DFT results

Within r²SCAN+rVV10 shifted to the HSE06 gap, triclinic MnH₃C₇O₃ (space group P1̄, #2) is found to have a refractive index at 589 nm (at 47° from a) of 1.90, a refractive index at 589 nm (at 32° from b) of 1.92 and a refractive index at 589 nm (at 38° from c) of 2.09.
TiSn(PO4)2 (space group P21/m) was studied in r²SCAN shifted to the HSE06 gap, where its onset of direct absorption at 1 per μm equals 3.16 eV, its theoretical onset above band gap equals 0.08 eV, its onset of direct absorption at 10 per μm equals 3.22 eV, its direct absorption at 589 nm equals 0.00 per μm and its efficiency of an ideal solar cell 0.5 μm thick by direct absorption equals 3.0 %.
trigonal Be₂LiKAs₂ (space group P3̄m1, #164) was studied in r²SCAN, where its electron density of states mass equals 2.4 m_e, its effective density of conduction states at 300 K equals 9.4e+19 per cm³, its distance to the next conduction band equals 0.70 eV, its hole mass equals 0.53 m_e, its hole density of states mass equals 1.5 m_e and its effective density of valence states at 300 K equals 4.4e+19 per cm³.
Within r²SCAN, orthorhombic Fe₅Ta (space group Cmmm, #65) is found to have a colour CIELAB (L*) of 80, a colour CIELAB (a*) of 1, a colour CIELAB (b*) of 1 and a colour CIELAB (C*) of 2.
monoclinic AgK₂F₅ (space group C2/c, #15) was studied in HSE, where its theoretical least direct gap equals 2.32 eV.
Within r²SCAN, orthorhombic PtRuCoV (space group Pmmm, #47) is found to have a site moments (V) of -1.20 μB, a site moments (Co) of 1.87 μB, a site moments (Ru) of 0.95 μB and a site moments (Pt) of 0.11 μB.
MnFe2F8 (space group I-42m) was studied in r²SCAN+U, where its electron density of states mass equals 41 m_e, its effective density of conduction states at 300 K equals 6.7e+21 per cm³, its distance to the next conduction band of its spin equals 0.00 eV, its hole mass equals 30 m_e, its hole density of states mass equals 13 m_e and its effective density of valence states at 300 K equals 1.1e+21 per cm³.
tetragonal NbHfSc₂O (space group P4/mmm, #123) was studied in r²SCAN, where its reflectance (450 nm) equals 53 %, its reflectance (550 nm) equals 56 %, its reflectance (633 nm) equals 57 % and its reflectance (650 nm) equals 57 %.
Within r²SCAN, hexagonal Zn₅Tm (space group P6₃/mmc, #194) is found to have a bulk modulus of 92 GPa.
Within r²SCAN, Pr2PuN4 (space group Pbam) is found to have a sizes of spin moments without 4f moments (with spin-orbit coupling, Pu) of 1.86 μB.
Within r²SCAN+U, CaYNiO4 (space group I4mm) is found to have a formation energy of -2.68 eV per atom.
Within r²SCAN+rVV10, orthorhombic MgSrBaAsP (space group Cmc2₁, #36) is found to have an elastic constant (C44) of 26.3 GPa, an elastic constant (C55) of 34.3 GPa and an elastic constant (C66) of 35.8 GPa.
orthorhombic CoTmCsS₃ (space group Cmcm, #63) was studied in r²SCAN+rVV10 (remark: 4f levels left out; 4f moments left out), where its gap slope with pressure equals -33.7 meV/GPa, its theoretical gap slope with log volume equals 1.16 eV, its theoretical least direct gap slope with log volume equals 1.16 eV, its log moment slope with log volume equals 0.15 and its hydrostatic bulk modulus equals 34.3 GPa.
Within r²SCAN, MgRh2Al (space group P4/mmm) is found to have a field gradient Vzz (Al) of -0.44 ×10²¹ V/m², a field gradient's asymmetry (Al) of 0.00, a quadrupole coupling size (Al) of 1.57 MHz and a highest NQR line (Al) of 0.472 MHz.
tetragonal VOF₃ (space group P4₁, #76) was studied in HSE, where its theoretical band gap equals 5.14 eV.
Within r²SCAN, tetragonal Cu₂BaBSe₄ (space group I4̄2m, #121) is found to have an interband ε2 (3 eV) of 3.4 and an interband ε2 (5 eV) of 7.8.
Within r²SCAN, trigonal Tc₂MgBa₃O₉ (space group P3̄m1, #164) is found to have a magnetic moment of 0.00 μB per atom.
orthorhombic Cr₂MnLiF₈ (space group Cmm2, #35) was studied in r²SCAN+U, where its volume equals 11.8 Å³ per atom.
Within r²SCAN, iridium-193 Mössbauer spectra of monoclinic Ga₄Ir₂La₃ (space group C2/m, #12) is found to have an isomer shift against Ir metal (Ir) of 0.37 mm/s.
Within r²SCAN, orthorhombic ZnNiY (space group Pnma, #62) is found to have a states at the Fermi level per eV per atom of its element (Y 4d) of 0.71, a states at the Fermi level per eV per atom of its element (Ni 3d) of 0.37 and a states at the Fermi level per eV per atom of its element (Zn 3d) of 0.009.
Within r²SCAN+rVV10 shifted to the HSE06 gap, C10H10N6 (space group P-1) is found to have a refractive index at long wavelengths of 1.73, an electronic permittivity of 2.98, a refractive index at 589 nm of 1.76, a birefringence at long wavelengths of 0.126, a birefringence at 589 nm of 0.134 and a Abbe number of 33.
orthorhombic Ga₉Ir₂Sc₃ (space group Immm, #71) was studied in r²SCAN, where its permittivity at 633 nm (ε1) equals 9.6 and its permittivity at 633 nm (ε2) equals 26.
orthorhombic PdWV₂ (space group Cmmm, #65) was studied in r²SCAN, where its resistivity times mean free path along worst axis equals 20.2 ×10⁻¹⁶ Ω m².
Within r²SCAN+rVV10, orthorhombic MgRa₂P₂ (space group Cmc2₁, #36) is found to have a formation energy of -1.06 eV per atom.